[r²SCAN+rVV10, from the Fermi surface] Nb2O3F3 (I213): average plasma frequency = 2.25 eV
[r²SCAN, from the Fermi surface] ScAg3 (I4/mmm): average plasma frequency = 4.64 eV
[r²SCAN, from the Fermi surface] AgCd3 (I4/mmm): average plasma frequency = 8.55 eV
[r²SCAN, from the Fermi surface] Ag3Au3In (Cm): average plasma frequency = 7.44 eV
[r²SCAN+rVV10, from the Fermi surface] Ag4Pd4Au2Po4Te7 (C2/m, monoclinic): average plasma frequency = 3.39 eV
[r²SCAN, from the Fermi surface] Ba8Bi10O27 (R-3, rhombohedral): average plasma frequency = 1.08 eV
[r²SCAN, from the Fermi surface] KBaIn2Nb4O12 (R-3m, rhombohedral): average plasma frequency = 2.90 eV
[r²SCAN+rVV10, from the Fermi surface] Po2Te3 (R-3m): average plasma frequency = 10.43 eV
[r²SCAN, from the Fermi surface] NiRuSi4 (P4/mmm): average plasma frequency = 5.28 eV
[r²SCAN, from the Fermi surface] Ti3TaN4 (Pm-3m, cubic): average plasma frequency = 8.55 eV
[r²SCAN, from the Fermi surface] ZrIr (Cmcm): average plasma frequency = 4.25 eV
[r²SCAN+rVV10, from the Fermi surface] Li2RhIr (P-6m2, hexagonal): average plasma frequency = 6.83 eV